DFT results

- a C dangling bond (backed by three Si) with Al in place of the C near the interface of SiO2 on the polar faces of 4H-SiC, 0.9 Å into the 4H-SiC from interface 2, the C face, (000-1), of 4H-SiC against SiO2: r2SCAN meta-GGA (remark: one site in one model; a metastable level in HSE06; includes a wider rearrangement of the stack; its depth differs with its charge; the same calculation in HSE06 missed its lab check) transition level above valence band of 4H-SiC (+4/+3) 0.06 eV, transition level above valence band of 4H-SiC (+3/+2) 0.30 eV
- vacant Si site near the interface of Al$_{2}$O$_{3}$ on 4H-SiC(0001), Si face ((0001)) of 4H-SiC in contact with Al$_{2}$O$_{3}$, interface 1, 0.8 Å in on the 4H-SiC side, 3 C + 1 O neighbours bonded: r2SCAN meta-GGA (remark: one site in one model; a metastable level in HSE06; the defect moves or rebonds away from this site; the same calculation in HSE06 missed its lab check) transition level above valence band of 4H-SiC (+2/+1) 1.54 eV